Calculated properties

NiSi₃Y [Cmmm] / r²SCAN / s11(0 K): 4.39 1/TPa / s22(0 K): 3.55 1/TPa / s33(0 K): 4.93 1/TPa / s12(0 K): -0.86 1/TPa / s13(0 K): -0.69 1/TPa / s23(0 K): -0.82 1/TPa
K3Cr11S18 [C2/m], at 300 K / r²SCAN / median speed of heat-carrying phonons along the lowest-κ direction: 1.9 km s⁻¹ / median heat-carrier lifetime in the least thermally conductive direction: 17 ps
B₂Cd₂O₅ [P1̄] / r²SCAN / wavenumber of the most intense infrared band: 1341 cm-1 / IIR of the strongest band: 2577 km/mol / combined IR intensity of all vibrational modes: 7346 km/mol / highest polar LO phonon frequency: 1492 cm-1
BaSr₅Te₆ [C2/m] / r2SCAN + spin-orbit coupling / undoped Seebeck coefficient along the best-conducting direction at 900 K: -319 μV/K / Seebeck coefficient S of the undoped material at 900 K along the axis of second-highest conductivity: -312 μV/K / intrinsic thermopower along the third most conductive direction at 900 K: -290 μV/K